Simulation summary

monoclinic MgCd2Sc6In3 [C2/m, monoclinic] / PET-OMat-S (machine-learned potential) / formation energy per atom: -0.35 eV/atom
hexagonal SrIr3Ga2 [P6/mmm, hexagonal] / DFT-PBEsol / calculated band gap Eg: 0.00 eV
monoclinic Ru6Zn4SiGe [C2/m, monoclinic] / SevenNet-l3i5 (machine-learned potential) / volume: 13.9 Å3/atom
monoclinic CuAg3In2 [P2/m, monoclinic] / DFT (r2SCAN) / Cu-site bond length averaged over the 12 nearest neighbours: 2.896 Å
tetragonal LaPtGa3 [I4mm, tetragonal] / DFT (r2SCAN) / lowest optical-branch frequency at the BZ center (negative for an imaginary mode): 66.46 cm-1
triclinic Y2AlInBr8 [P-1, triclinic] / r2SCAN+rVV10 / density: 3.895 g/cm^3 / average nearest-neighbor distance ⟨dNN⟩: 2.833 Å / a-axis length: 7.450 Å / b lattice parameter: 7.644 Å / lattice parameter c: 8.354 Å / Br-site bond length averaged over the 3 nearest neighbours: 3.010 Å
tetragonal MgIn2SnAs4 [I-42m, tetragonal], +1.5% equibiaxial strain in (001), other strain components zero / GW (G₀W₀@HSE06) / calculated minimum direct band gap: 0.813 eV
orthorhombic TiNi2 [Cmcm, orthorhombic], uniaxial strain ∥ [010]: +1% / MEAM (force field) (remark: doubtful: it relaxed to a cell whose proportions differ from the given one's by over 8%) / strain energy per atom: 0.599 meV per atom / uniaxial stress (+ tensile, − compressive): 1.484 GPa
Sc3In3Ga2N8 [P2/m] / GAM (remark: doubtful) / directionally averaged hole effective mass (harmonic mean): 0.507 m_e
Rb2Ga2SiGe [P-6m2], +2% biaxial strain in the (0001) plane / B1WC / calculated minimum direct band gap: 0.690 eV
Cd5S3Te2 [I-4m2] / rMGGAC / calculated band gap Eg: 1.62 eV [experiment: CdS0.6Te0.4 (alloy): optical gap 1.54 eV (film, direct allowed transition, Tauc plot)]
tetragonal Ir4Cu [I4/m, tetragonal] / DFT (r2SCAN) / DOS within ~0.4 eV of EF: 0.877 states/eV per atom
SiBr2Cl [C2/m], at 1.5 GPa / DFT (LDA) / volume: 25.0 Å3/atom
monoclinic Ga6SbAs5 [Cm, monoclinic] / hybrid DFT (HSE06) (remark: doubtful) / CBM effective mass: 0.18 m_e
rhombohedral In6AlAs6Sb [R3m, rhombohedral] / DFT-PBEsol / volume: 28.3 Å3/atom
tetragonal BeMgSn2As4 [I-42m, tetragonal] / DFT (LDA) (remark: doubtful: the gap is so narrow that the bands may be crossed or inverted) / calculated minimum direct band gap: 0.061 eV